Simulation summary

Compound; Symmetry; Case; Theory; Remark; Smallest-magnitude principal value of the ⁶⁷Zn hyperfine tensor [MHz]; Principal component of A(⁶⁷Zn) with the second-largest absolute value [MHz]; Largest-magnitude principal value of the ⁶⁷Zn hyperfine tensor [MHz]
wurtzite ZnO; P63mc; As on Zn's site, charge +2, spin 1/2, about C3v symmetry, nucleus: Zn with 4 O at 1.93 to 2.09 Å, 3.33 Å from the atom with the most spin, mean of 6 alike; hybrid DFT (HSE06); "this charge is never the stable one; the isotropic part lacks core polarization"; 5.71; 6.04; 7.81